{"formula": "monoclinic C₂Nb₂TiW", "sg": "#6", "case": "neutral missing C atom (next to 2 Nb, 1 Ti and 3 W), 24-atom simulation cell, with respect to the elemental phases", "xc": "DFT (PBEsol)", "defect formation enthalpy ΔH_f [eV]": 2.7}
{"formula": "Ba6RhSb2", "sg": "P31m", "case": "neutral Ba vacancy (11-fold site), 27-atom cell, from the pure elements", "xc": "rev-vdW-DF2", "remark": "doubtful: it includes the strain energy of another functional's geometry", "defect formation enthalpy ΔH_f [eV]": 0.5}
{"formula": "trigonal AsPdY", "sg": "#157", "case": "neutral missing As atom (next to 3 Pd and 6 Y), 27-atom simulation cell, with respect to the elemental phases", "xc": "r²SCAN+D3(BJ)-ATM", "defect formation enthalpy ΔH_f [eV]": 4.6}
{"formula": "triclinic Cd₅STe₆Zn₂", "sg": "#1", "case": "neutral S-on-Te antisite (site 1 of 6), 28-atom simulation cell, with respect to the elemental phases", "xc": "MACE-MPA-0+D3(BJ) (machine-learned potential)", "defect formation enthalpy ΔH_f [eV]": -0.7}
{"formula": "Rh2Ni5Al7", "sg": "P2/m", "case": "neutral Al vacancy (site 2 of 4), 28-atom cell, from the pure elements", "xc": "HSE06 hybrid DFT", "remark": "doubtful: it includes the strain energy of another functional's geometry", "defect formation enthalpy ΔH_f [eV]": 2.8}
{"formula": "monoclinic GaLa₄Sb", "sg": "#15", "case": "neutral missing Ga atom, 24-atom simulation cell, with respect to the elemental phases", "xc": "r²SCAN+D4", "defect formation enthalpy ΔH_f [eV]": 2.3}
{"formula": "trigonal Pd₂Te₃", "sg": "#164", "case": "neutral Te self-interstitial, 30-atom host supercell, Te-rich regime", "xc": "PET-OMAD-S (machine-learned potential)", "defect formation enthalpy ΔH_f [eV]": 1.5}
{"formula": "orthorhombic AuRbS₂Zn", "sg": "#67", "case": "neutral Au-on-S antisite, 30-atom simulation cell, with respect to the elemental phases", "xc": "r2SCAN meta-GGA", "defect formation enthalpy ΔH_f [eV]": 3.4}